DFT results

Calculations on the (100) surface of Hg4Se3S [Pmn21] with r²SCAN+rVV10 yield a surface energy of 0.26 J/m².
With r²SCAN, we obtain for the (112) surface of BaAg4 [C2/m] a surface energy of 0.59 J/m².
With r²SCAN, we obtain for the (100) facet of VEu2O4 [I4/mmm] a surface energy of 1.19 J/m².
Calculations on the (112) facet of orthorhombic NiTiSi (NM calculation) with r²SCAN yield a surface energy of 2.37 J/m².
With r²SCAN+rVV10, we obtain for the (10-17) facet of SnPbTeSe [R3m] a surface energy of 0.40 J/m².
With r²SCAN, we obtain for the (100) facet of La2Ca3SrSb2O12 [P1] a surface energy of 1.28 J/m².
Calculations on the (0001) surface of AlTe [P63/mmc] with r²SCAN+rVV10 yield a surface energy of 0.12 J/m².
With r²SCAN, we obtain for the (120) surface of Tb11Ni4In9 [Cmmm] (no spin) a surface energy of 1.19 J/m².
Calculations on the (120) facet of Ag16Ge7RuO24 [P1] with r²SCAN yield a surface energy of 0.72 J/m².
Calculations on the (210) facet of PrSi [Pnma] with r²SCAN yield a surface energy of 0.99 J/m².
Calculations on the (01-15) facet of Zr8O3N2 [R-3m] with r²SCAN yield a surface energy of 1.90 J/m².
Calculations on the (041) facet of ZrSe5 [Cmcm] with r²SCAN+D4 yield a surface energy of 0.22 J/m².
With r²SCAN, we obtain for the (001) surface of Ba4Hf3O10 [I4/mmm] a surface energy of 0.57 J/m².
Calculations on the (310) facet of Co2Nd5O12 [C2/m] with r²SCAN yield a surface energy of 0.90 J/m².
With r²SCAN+rVV10, we obtain for the (10-11) facet of Mo3N2 [R-3m] a surface energy of 3.03 J/m².
Calculations on the (110) facet of AgCu7 [P4/mmm] with r²SCAN yield a surface energy of 1.49 J/m².